Computed values

rhombohedral Mg3InAlO6 [R3m], neutral Mg vacancy (site 3 of 3), 33-site supercell; TPSS; net μ_spin per cell: 2 Bohr magnetons; maximum spin magnetic moment on a single atom: 0.417 Bohr magnetons
In2S3 (diindium trisulfide), As on the S site (site 3 of 3) in a sheet, sublattice concentration 1/12; HSE06 (remark: doubtful); ionisation energy: 6.58 eV
Y2TaPd9 [P4/mmm], neutral Ta-on-Pd antisite (site 4 of 4), 24-atom cell; r2SCAN-L; density of states within about 0.4 eV of the Fermi energy: 0.444 states/eV per atom
tetragonal Rb2CdF4 [I4/mmm], (001) surface plane, 20.7 Å thick film; r2SCAN+rVV10; electron affinity χ: 1.44 eV
rhombohedral BeCd4SSe4 [R3m], (11-20) surface plane, 4.1 Å thick film; HSE06; E_surf: 0.20 J/m²
Sc5GeS4, (110)-oriented film, around 12 Å thick, {210} surface in the parent cubic setting, substitutional Y on the outermost Sc sites; r²SCAN; work function Φ: 2.12 eV
rhombohedral Hf6C5 [R-3m], Nb on the Hf site (site 2 of 3), sublattice concentration 1/18; HSE06; density of states within about 0.4 eV of the Fermi energy: 0.317 states/eV per atom
trigonal BaTiP2S8 [P-3], neutral Cu interstitial, 36-site supercell; HSE06; calculated maximum bandgap in the neighbourhood of the Fermi energy: 0.801 eV; calculated HOMO-LUMO gap: 0.127 eV; net μ_spin per cell: 1 Bohr magnetons; maximum spin magnetic moment on a single atom: 0.314 Bohr magnetons
tsumoite (bismuth monotelluride), Pt on the Bi site (site 2 of 3), sublattice concentration 1/18; r2SCAN+D3(BJ) (remark: doubtful: the moment doesn't fit the electron count, so bands are partly filled on this k-mesh); net μ_spin per cell: 1.221 Bohr magnetons; maximum spin magnetic moment on a single atom: 0.324 Bohr magnetons
orthorhombic In3P2Sb [Cmc2_1], (110) surface plane, 12.7 Å thick film; r²SCAN; E_surf: 0.48 J/m²
orthorhombic Hf5ZrAlAs2 [Amm2]; r²SCAN; density of states within about 0.4 eV of the Fermi energy: 0.336 states/eV per atom; G_VRH: 72.63 GPa; E_VRH: 184.3 GPa; enthalpy of mixing ΔH_mix from the P-62m end members Zr6AlAs2 and Hf6AlAs2: 16.83 meV/atom; polycrystalline Poisson's ratio ν (Hill average): 0.269; longitudinal acoustic velocity (polycrystalline average): 4.589 km/s
orthorhombic InAl2AsSb2 [Imm2], (010) surface plane, 6.5 Å thick film; PBEsol; ionisation energy: 5.07 eV
tetragonal MnAu9Ag2 [P4/mmm], neutral H interstitial, 24-site supercell; r²SCAN (remark: not the ground state); density of states within about 0.4 eV of the Fermi energy: 0.287 states/eV per atom; spin polarisation of the electronic states near the Fermi level: -10.75 %; net μ_spin per cell: 9.29 Bohr magnetons; maximum spin magnetic moment on a single atom: 4.452 Bohr magnetons
orthorhombic SrWO4 (strontium tungsten oxide) [Cmc2_1], (110) surface plane, 7.5 Å thick film; PBEsol; electron affinity χ: 2.47 eV
orthorhombic In9GaPb2 [Pmmm]; LDA; calculated band gap: 0.00 eV
Zr3NbC4 [Cmmm], neutral H interstitial, 32-atom cell, from the pure elements; r²SCAN; formation energy E_f: 1.10 eV
orthorhombic BaCaPd10 [Pmmm], neutral Pd vacancy (site 3 of 5), 24-atom cell, chemical potentials of the pure elements; PBEsol; formation energy E_f: 1.09 eV
orthorhombic Ta5Cr [Cmmm], (010) surface plane, 13.6 Å thick film; HSE06; calculated band gap: 0.00 eV
tetragonal Tl5Te2Br [I4/mcm], neutral Tl vacancy (12-fold site), 32-atom cell, chemical potentials of the pure elements; r²SCAN (remark: doubtful: a label or description may not fit the structure that was computed); formation energy E_f: 1.08 eV
tetragonal Sr2CaPt4Ga3 [P-4m2], neutral Pt vacancy (site 1 of 3), 30-atom cell, chemical potentials of the pure elements; r2SCAN+SOC (remark: doubtful: it includes the strain energy of another functional's geometry); formation energy E_f: 1.55 eV
Cs2SiH6 [Fm-3m]; vdW-DF; calculated maximum bandgap in the neighbourhood of the Fermi energy: 2.722 eV; calculated HOMO-LUMO gap: 2.722 eV
cubic BaSrAgBi [F-43m]; PBEsol (remark: without LO-TO splitting); highest phonon wavenumber at q = 0 (without LO–TO splitting): 99 1/cm
cubic Sn6SiO8 [F-43m]; HSE06; calculated maximum bandgap in the neighbourhood of the Fermi energy: 2.201 eV; calculated HOMO-LUMO gap: 2.201 eV
orthorhombic SrCaMnSe3 [Cmcm], P on the Se site (6-fold site), sublattice concentration 1/18; r²SCAN (remark: not the ground state); substitution energy E_sub: 2.06 eV
rhombohedral Sc4Zn3Al [R-3m], (11-20) surface plane, 7.0 Å thick film; PBEsol; density of states within about 0.2 eV of the Fermi energy: 0.942 states/eV per atom
tetragonal La2AgBi [P4/mmm], neutral antisite Ag on the Bi sublattice, 32-site supercell; HSE06; density of states within about 0.4 eV of the Fermi energy: 0.756 states/eV per atom
monoclinic La3NTe3 [C2/m], P on the Te site (next to 5 La and 1 Te), 5.56% P-doped; BEEF-vdW; net μ_spin per cell: 0.997 Bohr magnetons; maximum spin magnetic moment on a single atom: 0.196 Bohr magnetons
Pt16BiSb [C2/m]; PBEsol; mean bond length at the Sb site for 12-fold coordination: 2.812 Å; mean bond length at the Bi site for 12-fold coordination: 2.852 Å
rhombohedral Hf2InN [R3m], (11-20) surface plane, 8.0 Å thick film; PBEsol; E_surf: 1.98 J/m²
monoclinic Fe8Co2Si [C2/m], (100) surface plane, 6.9 Å thick film; HISS; work function Φ: 4.16 eV
RhPd7 [Fm-3m], neutral Rh vacancy, 32-atom cell; r²SCAN; average outward displacement of the defect's nearest neighbors: -0.016 Å; maximum host-atom displacement Δr_max: 0.016 Å
MnCo2Ga8 [Cmmm]; PBEsol; formation energy per atom: -0.21 eV atom⁻¹